When Ni_Al (12-fold site) in hexagonal Mn3Al10 (P63/mmc, no. 194) (1 in 20) is calculated with PBEsol+DMFT, the maximum dynamically screened moment of a d shell in the paramagnetic state is 0.708 Bohr magnetons and the maximum short-time (τ = 0) d-shell moment is 2.047 Bohr magnetons.